Relaxed structures from a DFT study of CHCCHCHCHCC adsorbed on Rh(100)

They can include metastable forms and reference structures, such as a clean host or a free molecule. Learned potentials proposed many of the starting structures, and made any amorphous part.

A slab (C7H4Rh80), relaxed in rev-vdW-DF2 with the first 48 atoms held:
91
Lattice="10.7803 0 0 0 10.7803 0 0 0 25" pbc="T T F"
Rh 0 0 6
Rh 2.695 0 6
Rh 5.39 0 6
Rh 8.085 0 6
Rh 0 2.695 6
Rh 2.695 2.695 6
Rh 5.39 2.695 6
Rh 8.085 2.695 6
Rh 0 5.39 6
Rh 2.695 5.39 6
Rh 5.39 5.39 6
Rh 8.085 5.39 6
Rh 0 8.085 6
Rh 2.695 8.085 6
Rh 5.39 8.085 6
Rh 8.085 8.085 6
Rh 1.347 1.347 7.906
Rh 4.043 1.347 7.906
Rh 6.738 1.347 7.906
Rh 9.433 1.347 7.906
Rh 1.347 4.043 7.906
Rh 4.043 4.043 7.906
Rh 6.738 4.043 7.906
Rh 9.433 4.043 7.906
Rh 1.347 6.738 7.906
Rh 4.043 6.738 7.906
Rh 6.738 6.738 7.906
Rh 9.433 6.738 7.906
Rh 1.347 9.433 7.906
Rh 4.043 9.433 7.906
Rh 6.738 9.433 7.906
Rh 9.433 9.433 7.906
Rh 0 0 9.811
Rh 2.695 0 9.811
Rh 5.39 0 9.811
Rh 8.085 0 9.811
Rh 0 2.695 9.811
Rh 2.695 2.695 9.811
Rh 5.39 2.695 9.811
Rh 8.085 2.695 9.811
Rh 0 5.39 9.811
Rh 2.695 5.39 9.811
Rh 5.39 5.39 9.811
Rh 8.085 5.39 9.811
Rh 0 8.085 9.811
Rh 2.695 8.085 9.811
Rh 5.39 8.085 9.811
Rh 8.085 8.085 9.811
Rh 6.738 1.346 11.739
Rh 1.336 1.356 11.72
Rh 4.047 1.352 11.725
Rh 9.427 1.351 11.727
Rh 4.041 4.044 11.737
Rh 6.742 4.041 11.729
Rh 9.426 4.034 11.733
Rh 1.344 4.054 11.721
Rh 1.358 6.748 11.747
Rh 4.035 6.745 11.744
Rh 6.746 6.733 11.725
Rh 9.443 6.731 11.711
Rh 1.344 9.42 11.727
Rh 4.033 9.43 11.722
Rh 6.733 9.436 11.716
Rh 9.435 9.43 11.729
Rh 10.76 0.009 13.533
Rh 0.002 2.702 13.549
Rh 0.002 5.389 13.548
Rh 5.398 5.375 13.54
Rh 2.598 0.002 13.58
Rh 2.694 2.712 13.627
Rh 8.072 2.695 13.559
Rh 2.685 5.396 13.559
Rh 8.092 5.381 13.55
Rh 5.379 7.995 13.619
Rh 0.003 8.072 13.554
Rh 8.09 0 13.662
Rh 5.382 0.066 13.74
Rh 5.355 2.708 13.651
Rh 2.717 8.131 13.687
Rh 8.132 8.052 13.653
C 7.106 9.383 14.669
C 3.926 0.635 15.049
C 4.012 2.057 15.086
C 5.797 9.409 15.113
C 3.078 10.43 15.649
C 4.791 8.571 15.664
C 3.393 8.998 15.682
H 4.028 2.61 16.039
H 5.074 7.736 16.313
H 2.732 8.399 16.318
H 2.24 10.76 16.276

A slab (C7H4Rh80), relaxed in rev-vdW-DF2 with the first 48 atoms held:
91
Lattice="10.7803 0 0 0 10.7803 0 0 0 25" pbc="T T F"
Rh 0 0 6
Rh 2.695 0 6
Rh 5.39 0 6
Rh 8.085 0 6
Rh 0 2.695 6
Rh 2.695 2.695 6
Rh 5.39 2.695 6
Rh 8.085 2.695 6
Rh 0 5.39 6
Rh 2.695 5.39 6
Rh 5.39 5.39 6
Rh 8.085 5.39 6
Rh 0 8.085 6
Rh 2.695 8.085 6
Rh 5.39 8.085 6
Rh 8.085 8.085 6
Rh 1.347 1.347 7.906
Rh 4.043 1.347 7.906
Rh 6.738 1.347 7.906
Rh 9.433 1.347 7.906
Rh 1.347 4.043 7.906
Rh 4.043 4.043 7.906
Rh 6.738 4.043 7.906
Rh 9.433 4.043 7.906
Rh 1.347 6.738 7.906
Rh 4.043 6.738 7.906
Rh 6.738 6.738 7.906
Rh 9.433 6.738 7.906
Rh 1.347 9.433 7.906
Rh 4.043 9.433 7.906
Rh 6.738 9.433 7.906
Rh 9.433 9.433 7.906
Rh 0 0 9.811
Rh 2.695 0 9.811
Rh 5.39 0 9.811
Rh 8.085 0 9.811
Rh 0 2.695 9.811
Rh 2.695 2.695 9.811
Rh 5.39 2.695 9.811
Rh 8.085 2.695 9.811
Rh 0 5.39 9.811
Rh 2.695 5.39 9.811
Rh 5.39 5.39 9.811
Rh 8.085 5.39 9.811
Rh 0 8.085 9.811
Rh 2.695 8.085 9.811
Rh 5.39 8.085 9.811
Rh 8.085 8.085 9.811
Rh 1.358 1.341 11.711
Rh 9.441 1.343 11.725
Rh 4.053 1.358 11.747
Rh 6.73 1.355 11.744
Rh 1.35 4.04 11.729
Rh 4.04 4.03 11.727
Rh 6.728 4.04 11.722
Rh 9.428 4.046 11.716
Rh 1.342 6.742 11.727
Rh 4.032 6.746 11.721
Rh 6.742 6.742 11.726
Rh 9.433 6.736 11.738
Rh 1.341 9.424 11.733
Rh 4.039 9.444 11.721
Rh 6.736 9.434 11.737
Rh 9.438 9.431 11.729
Rh 2.697 -0.001 13.548
Rh 2.675 5.399 13.534
Rh 2.697 8.092 13.549
Rh 8.093 10.765 13.54
Rh 5.38 0.006 13.559
Rh 8.075 2.606 13.619
Rh 2.699 2.682 13.554
Rh 5.295 5.392 13.581
Rh 5.389 8.102 13.626
Rh 10.768 8.086 13.559
Rh 0.007 10.772 13.55
Rh 0.048 2.662 13.653
Rh 5.413 2.741 13.689
Rh 0.006 5.391 13.661
Rh 8.078 5.458 13.741
Rh 8.051 8.099 13.65
C 9.805 3.995 14.671
C 6.622 6.026 15.05
C 8.495 4.019 15.113
C 6.708 7.448 15.086
C 7.49 3.183 15.666
C 6.092 3.61 15.685
C 5.775 5.041 15.651
H 6.723 8.001 16.039
H 7.773 2.346 16.314
H 5.432 3.01 16.321
H 4.937 5.37 16.277

A slab (C7H4Rh80), relaxed in rev-vdW-DF2 with the first 48 atoms held:
91
Lattice="10.7803 0 0 0 10.7803 0 0 0 25" pbc="T T F"
Rh 0 0 6
Rh 2.695 0 6
Rh 5.39 0 6
Rh 8.085 0 6
Rh 0 2.695 6
Rh 2.695 2.695 6
Rh 5.39 2.695 6
Rh 8.085 2.695 6
Rh 0 5.39 6
Rh 2.695 5.39 6
Rh 5.39 5.39 6
Rh 8.085 5.39 6
Rh 0 8.085 6
Rh 2.695 8.085 6
Rh 5.39 8.085 6
Rh 8.085 8.085 6
Rh 1.347 1.347 7.906
Rh 4.043 1.347 7.906
Rh 6.738 1.347 7.906
Rh 9.433 1.347 7.906
Rh 1.347 4.043 7.906
Rh 4.043 4.043 7.906
Rh 6.738 4.043 7.906
Rh 9.433 4.043 7.906
Rh 1.347 6.738 7.906
Rh 4.043 6.738 7.906
Rh 6.738 6.738 7.906
Rh 9.433 6.738 7.906
Rh 1.347 9.433 7.906
Rh 4.043 9.433 7.906
Rh 6.738 9.433 7.906
Rh 9.433 9.433 7.906
Rh 0 0 9.811
Rh 2.695 0 9.811
Rh 5.39 0 9.811
Rh 8.085 0 9.811
Rh 0 2.695 9.811
Rh 2.695 2.695 9.811
Rh 5.39 2.695 9.811
Rh 8.085 2.695 9.811
Rh 0 5.39 9.811
Rh 2.695 5.39 9.811
Rh 5.39 5.39 9.811
Rh 8.085 5.39 9.811
Rh 0 8.085 9.811
Rh 2.695 8.085 9.811
Rh 5.39 8.085 9.811
Rh 8.085 8.085 9.811
Rh 9.438 1.346 11.709
Rh 4.024 1.369 11.727
Rh 6.736 1.356 11.69
Rh 1.34 4.037 11.736
Rh 6.731 4.041 11.734
Rh 9.425 4.043 11.734
Rh 1.339 6.738 11.728
Rh 4.035 6.741 11.745
Rh 6.732 6.732 11.727
Rh 9.436 6.739 11.739
Rh 4.025 9.428 11.719
Rh 6.757 9.411 11.698
Rh 9.464 9.42 11.726
Rh 1.349 1.344 11.752
Rh 4.043 4.044 11.752
Rh 1.35 9.446 11.751
Rh 8.073 5.42 13.545
Rh 8.071 8.08 13.545
Rh 5.478 10.768 13.486
Rh 2.672 2.716 13.562
Rh 5.376 2.655 13.632
Rh 8.036 2.784 13.649
Rh 0.003 5.394 13.557
Rh 2.679 5.388 13.556
Rh 5.387 5.394 13.56
Rh 0.014 8.077 13.56
Rh 5.351 8.095 13.639
Rh 8.08 10.707 13.6
Rh 0.004 0.014 13.658
Rh 2.725 0.046 13.697
Rh 10.756 2.691 13.661
Rh 2.705 8.113 13.652
C 9.489 1.346 14.606
C 4.19 10.299 15.049
C 8.192 1.27 15.112
C 3.988 8.876 15.066
C 5.359 0.205 15.571
C 5.694 1.649 15.572
C 7.117 2.042 15.656
H 3.932 8.33 16.024
H 5.003 2.317 16.109
H 6.082 10.343 16.094
H 7.364 2.863 16.338

A slab (C7H4Rh80), relaxed in rev-vdW-DF2 with the first 48 atoms held:
91
Lattice="10.7803 0 0 0 10.7803 0 0 0 25" pbc="T T F"
Rh 0 0 6
Rh 2.695 0 6
Rh 5.39 0 6
Rh 8.085 0 6
Rh 0 2.695 6
Rh 2.695 2.695 6
Rh 5.39 2.695 6
Rh 8.085 2.695 6
Rh 0 5.39 6
Rh 2.695 5.39 6
Rh 5.39 5.39 6
Rh 8.085 5.39 6
Rh 0 8.085 6
Rh 2.695 8.085 6
Rh 5.39 8.085 6
Rh 8.085 8.085 6
Rh 1.347 1.347 7.906
Rh 4.043 1.347 7.906
Rh 6.738 1.347 7.906
Rh 9.433 1.347 7.906
Rh 1.347 4.043 7.906
Rh 4.043 4.043 7.906
Rh 6.738 4.043 7.906
Rh 9.433 4.043 7.906
Rh 1.347 6.738 7.906
Rh 4.043 6.738 7.906
Rh 6.738 6.738 7.906
Rh 9.433 6.738 7.906
Rh 1.347 9.433 7.906
Rh 4.043 9.433 7.906
Rh 6.738 9.433 7.906
Rh 9.433 9.433 7.906
Rh 0 0 9.811
Rh 2.695 0 9.811
Rh 5.39 0 9.811
Rh 8.085 0 9.811
Rh 0 2.695 9.811
Rh 2.695 2.695 9.811
Rh 5.39 2.695 9.811
Rh 8.085 2.695 9.811
Rh 0 5.39 9.811
Rh 2.695 5.39 9.811
Rh 5.39 5.39 9.811
Rh 8.085 5.39 9.811
Rh 0 8.085 9.811
Rh 2.695 8.085 9.811
Rh 5.39 8.085 9.811
Rh 8.085 8.085 9.811
Rh 4.045 1.337 11.722
Rh 6.73 1.34 11.744
Rh 9.431 1.346 11.737
Rh 1.343 1.352 11.726
Rh 1.349 4.043 11.739
Rh 4.039 4.038 11.715
Rh 9.435 4.047 11.729
Rh 6.743 4.05 11.725
Rh 1.344 6.731 11.727
Rh 4.046 6.739 11.729
Rh 6.744 6.748 11.711
Rh 9.442 6.731 11.733
Rh 1.339 9.421 11.72
Rh 4.055 9.429 11.727
Rh 6.727 9.443 11.747
Rh 9.422 9.429 11.721
Rh 8.1 2.702 13.54
Rh 2.686 8.065 13.534
Rh 8.086 8.086 13.548
Rh 10.773 8.086 13.549
Rh 5.48 2.684 13.619
Rh 0 5.378 13.559
Rh 8.094 5.397 13.55
Rh 5.403 8.088 13.554
Rh 2.693 10.684 13.58
Rh 8.08 10.77 13.559
Rh 10.763 10.778 13.626
Rh 5.345 0.021 13.687
Rh 2.629 2.686 13.741
Rh 10.767 2.66 13.651
Rh 2.696 5.394 13.661
Rh 5.424 5.437 13.652
C 4.093 4.408 14.669
C 2.057 1.23 15.049
C 0.635 1.317 15.086
C 4.067 3.101 15.114
C 3.042 0.381 15.649
C 4.474 0.695 15.682
C 4.903 2.092 15.665
H 0.082 1.331 16.039
H 5.073 0.033 16.317
H 5.739 2.375 16.313
H 2.712 10.322 16.274

A slab (C7H4Rh80), relaxed in rev-vdW-DF2 with the first 48 atoms held:
91
Lattice="10.7803 0 0 0 10.7803 0 0 0 25" pbc="T T F"
Rh 0 0 6
Rh 2.695 0 6
Rh 5.39 0 6
Rh 8.085 0 6
Rh 0 2.695 6
Rh 2.695 2.695 6
Rh 5.39 2.695 6
Rh 8.085 2.695 6
Rh 0 5.39 6
Rh 2.695 5.39 6
Rh 5.39 5.39 6
Rh 8.085 5.39 6
Rh 0 8.085 6
Rh 2.695 8.085 6
Rh 5.39 8.085 6
Rh 8.085 8.085 6
Rh 1.347 1.347 7.906
Rh 4.043 1.347 7.906
Rh 6.738 1.347 7.906
Rh 9.433 1.347 7.906
Rh 1.347 4.043 7.906
Rh 4.043 4.043 7.906
Rh 6.738 4.043 7.906
Rh 9.433 4.043 7.906
Rh 1.347 6.738 7.906
Rh 4.043 6.738 7.906
Rh 6.738 6.738 7.906
Rh 9.433 6.738 7.906
Rh 1.347 9.433 7.906
Rh 4.043 9.433 7.906
Rh 6.738 9.433 7.906
Rh 9.433 9.433 7.906
Rh 0 0 9.811
Rh 2.695 0 9.811
Rh 5.39 0 9.811
Rh 8.085 0 9.811
Rh 0 2.695 9.811
Rh 2.695 2.695 9.811
Rh 5.39 2.695 9.811
Rh 8.085 2.695 9.811
Rh 0 5.39 9.811
Rh 2.695 5.39 9.811
Rh 5.39 5.39 9.811
Rh 8.085 5.39 9.811
Rh 0 8.085 9.811
Rh 2.695 8.085 9.811
Rh 5.39 8.085 9.811
Rh 8.085 8.085 9.811
Rh 1.347 1.348 11.739
Rh 4.04 1.348 11.742
Rh 6.737 1.348 11.735
Rh 9.438 1.347 11.737
Rh 1.347 4.042 11.736
Rh 4.043 4.039 11.723
Rh 6.746 4.035 11.727
Rh 9.431 4.034 11.713
Rh 1.349 6.738 11.728
Rh 4.025 6.738 11.719
Rh 6.733 6.737 11.698
Rh 9.436 6.737 11.729
Rh 1.347 9.433 11.736
Rh 4.044 9.436 11.723
Rh 6.746 9.441 11.727
Rh 9.431 9.441 11.714
Rh 5.387 2.698 13.549
Rh 5.387 10.777 13.549
Rh 2.698 2.701 13.556
Rh 8.093 2.698 13.551
Rh 10.773 2.707 13.552
Rh 0.008 5.398 13.618
Rh 2.693 5.398 13.63
Rh 5.357 5.375 13.628
Rh 8.082 5.378 13.621
Rh 0.008 8.077 13.619
Rh 2.694 8.08 13.63
Rh 5.358 8.1 13.627
Rh 8.082 8.097 13.621
Rh 2.698 10.776 13.555
Rh 8.093 10.778 13.551
Rh 10.773 10.768 13.552
C 6.902 6.737 14.539
C 0.657 6.735 15.027
C 2.09 6.737 15.157
C 5.691 6.739 15.208
H 0.038 6.735 15.944
C 5.222 6.739 16.525
C 2.638 6.754 16.472
C 3.92 6.75 17.031
H 1.853 6.771 17.242
H 6.016 6.733 17.283
H 3.897 6.757 18.124
